Simulation summary

diamond cubic Si, complex formed by an Au substitutional and a B substitutional, charge state +1, total spin 1/2, approximate point group C3v
functional: HSE06
remark: sensitive to the k-mesh
spin population summed over all Au atoms: 0.13 electrons
spin population summed over all B atoms: 0.29 electrons
spin population summed over all Si atoms: 0.57 electrons